{"compound": "CrAs2 (1 0 0)", "space_group": "C2/m, No. 12", "system": "11.5 Å thick film", "method": "PBEsol", "remark": "doubtful", "net magnetization [μB per atom]": 0.06}
{"compound": "CoNiPt2", "space_group": "P4/mmm, No. 123", "method": "PBEsol", "net magnetization [μB per atom]": 0.86}
{"compound": "Fe3GaSi2", "space_group": "P6/mmm", "method": "optPBE-vdW", "net magnetization [μB per atom]": 0.67}
{"compound": "Ta2RuCo2Ni3", "space_group": "Amm2", "method": "N12", "net magnetization [μB per atom]": 0.00}